{"compound": "BaSrZnAl", "space_group": "R3m", "system": "(11-20) surface, 8.9 Å film", "method": "r2SCAN", "surface formation energy [J m⁻²]": 0.59}
{"compound": "Sr-Cu-Bi compound SrCuBi", "space_group": "R3m", "method": "PBEsol", "remark": "without LO-TO splitting", "ω_max(Γ) [1/cm]": 169}
{"compound": "GaAlZnSiAs4", "space_group": "I-4", "method": "DD-RSH-CAM", "calculated bandgap energy [eV]": 1.91}
{"compound": "LiTl2FeF6", "space_group": "Fm-3m", "method": "HSE06", "unit-cell parameter a [Å]": 8.345, "expt.": "a = 8.329 Å (cubic elpasolite, high-pressure form)"}
{"compound": "Hf3N2O3", "space_group": "Cm", "system": "P substituting for N (site 1 of 4), 1 in 8", "method": "TM", "remark": "doubtful: it includes the strain energy of another functional's geometry", "substitutional energy [eV]": 3.80}
{"compound": "Ca-Mg-Y compound Ca2Mg3Y", "space_group": "P4/mmm", "system": "cadmium dopant on a magnesium site (14-fold site), 1 in 12", "method": "r2SCAN", "unit-cell parameter a [Å]": 3.854, "unit-cell parameter c [Å]": 12.04, "average bond length at the dopant site (14 nearest neighbors) [Å]": 3.564, "relative change in volume per atom [%]": -0.917}
{"compound": "Mg2Ge2PAs3", "space_group": "C2", "system": "indium dopant on a germanium site, 1 in 8", "method": "HSE06", "calculated widest gap in the density of states around E_F [eV]": 1.621, "calculated ε(lowest unoccupied) − ε(highest occupied) [eV]": 0.000}
{"compound": "Hf3Zr3Co4Si6 (hafnium zirconium cobalt silicide)", "space_group": "Amm2", "system": "ruthenium dopant on a cobalt site (site 2 of 2), 1 in 12", "method": "HSE12", "near-Fermi-level density of states (DOS, window half-width ≈ 0.4 eV) [states/eV per atom]": 0.422}